ZrHfGe₂O₈ [#82]
functional: PET-MAD-S 1.6 (machine-learned potential)
G_VRH: 99.51 GPa
Hill Young's modulus E_H: 260.7 GPa
C11: 423.9 GPa
C12: 177.4 GPa
C13: 137.8 GPa
C33: 328.0 GPa

GaIn₃PSb₃ [#6], +4.5% shear, axes [001] and [010]
functional: SOGGA
calculated electronic band gap: 0.00 eV

Ni₃IrLu₂ [#166]
functional: WC
average DOS within approximately ±0.2 eV of the Fermi level: 0.931 states/eV per atom

yttrium(III) selenide (Y₂Se₃) [#167]
functional: DFT-HSE06
calculated minimum direct energy gap: 3.119 eV
hole effective mass (harmonic mean over directions): 0.449 m_0
G_VRH: 23.37 GPa
Hill Young's modulus E_H: 62.43 GPa
C11: 93.54 GPa
C12: 53.28 GPa

CoMn₂Ge [#216], under uniaxial strain of +1.5% in the [001] direction, other dimensions fixed
functional: DFT-PBEsol
remark: doubtful
average DOS within approximately ±0.2 eV of the Fermi level: 0.833 states/eV per atom
avg. Fermi velocity v_F: 1.234 10⁵ m/s
electron spin polarization in an energy window around E_F: 96.74 %
largest atomic spin magnetic moment: 2.680 μB
strain-induced change in total energy: 2.087 meV per atom
axial stress under uniaxial loading (tensile positive): 3.953 GPa

NiFe₂Mn [#139], +2% isotropic strain within the (001) plane
functional: PBEsol+DMFT
largest long-lived d-shell local moment in the paramagnetic state: 1.671 μB
maximum equal-time d-shell moment: 2.598 μB
quasiparticle mass enhancement: 3.017

Au₃Cr [#221], constrained to the CrIr₃ lattice
functional: PBEsol+DMFT
largest long-lived d-shell local moment in the paramagnetic state: 4.192 μB
maximum equal-time d-shell moment: 4.290 μB

Hg₃CdTe₄ [#38], +5.4% shear, axes [001] and [100]
functional: PET-MAD-S 1.6 (machine-learned potential)
remark: without LO-TO splitting
maximum zone-center phonon frequency (no LO-TO splitting): 141 1/cm